With one-shot HSE06 on r2SCAN+rVV10 orbitals and geometries, we obtain for a free-standing (112) film of 8 cation layers cut from tetragonal (P42/nmc) ZrO2 (indexed on a 3.6 × 3.6 × 5.2 Å cell, with 3 H2O taken up on each face per 37 Å² cell) (remark: not checked against measurements; it may have no barrier to the lower form; some molecules are loosely bound and turn easily; sensitive to the arrangement of H; only metastable) a change in ionization potential relative to the bare film (from the bulk VBM, averaged over both surfaces) of 0.98 eV.

With one-shot HSE06 on r2SCAN+rVV10 orbitals and geometries, we obtain for a free-standing (010) film of 6 cation layers cut from polar orthorhombic (Pca21) HfO2 (polar axis c, with 2 × (O replaced by NH) on each face per 26 Å² cell) (remark: not checked against measurements; sensitive to the arrangement of H) a change in ionization potential relative to the bare film (from the bulk VBM, averaged over both surfaces) of -1.88 eV.

Calculations on an isolated slab with 6 metal-atom layers built from bulk ferroelectric Pca21 Hf0.5Zr0.5O2 in the (100) orientation (1 NH3 adsorbed for every 26 Å² of each face, alternately stacked Hf and Zr planes, polar direction parallel to c) with one-shot HSE06 on r2SCAN+rVV10 orbitals and geometries (remark: not checked against measurements; sensitive to the arrangement of H) yield a change in ionization potential relative to the bare film (from the bulk VBM, averaged over both surfaces) of -1.19 eV.

With one-shot HSE06 on r2SCAN+rVV10 orbitals and geometries, we obtain for a self-supporting (112)-cut sheet of tetragonal anatase (I41/amd) TiO2 made up of 6 layers of cations (HF coverage of 3 per 29 Å² on each side) (remark: not checked against measurements; some molecules are loosely bound and turn easily; sensitive to the arrangement of H) a change in ionization potential relative to the bare film (from the bulk VBM, averaged over both surfaces) of -0.08 eV.